Computed values

Nb_i in Si (silicon) (charge +1, spin 1, about C3v symmetry, nucleus: Si with 4 Si at 2.33 to 2.46 Å and 1 Nb at 2.44 Å, 2.44 Å from the atom with the most spin) was studied in HSE (remark: sensitive to the k-mesh; rough, as it's sensitive to the k-mesh; the isotropic part lacks core polarization), where its isotropic ²⁹Si hyperfine coupling a equals 13.1 MHz and its axial ²⁹Si hyperfine coupling b (A∥ = a + 2b) equals -0.01 MHz. Within r²SCAN on HSE06 geometries, Cu_Si in 4H-silicon carbide (4H polytype, charge -2, spin 1/2, on the hexagonal site of Si, about Cs symmetry, nucleus: Si with 4 C at 1.81 to 1.91 Å, 3.06 Å from the atom with the most spin, mean of 2 alike) (remark: the isotropic part lacks core polarization) is found to have an isotropic ²⁹Si hyperfine coupling a of -10.7 MHz and an axial ²⁹Si hyperfine coupling b (A∥ = a + 2b) of -0.81 MHz. Within r²SCAN on HSE06 geometries, the P_Si–N_O center in low quartz (silica) (charge +1, spin 1/2, about C1 symmetry, nucleus: Si with 3 O at 1.60 Å and 1 N at 1.75 Å, 1.75 Å from the atom with the most spin) (remark: the isotropic part lacks core polarization) is found to have an isotropic ²⁹Si hyperfine coupling a of 35.3 MHz and an axial ²⁹Si hyperfine coupling b (A∥ = a + 2b) of -0.16 MHz. Within r²SCAN on HSE06 geometries, Ge_N in β-silicon nitride (P6_3/m, #176) (charge 0, spin 1/2, on the N site with 3 Si at a mean 1.73 Å, about C3h symmetry, nucleus: Si with 4 N at 1.71 to 1.74 Å, 3.98 Å from the atom with the most spin, mean of 6 alike) (remark: this charge is never the stable one; the isotropic part lacks core polarization) is found to have an isotropic ²⁹Si hyperfine coupling a of -2.43 MHz and an axial ²⁹Si hyperfine coupling b (A∥ = a + 2b) of -0.21 MHz.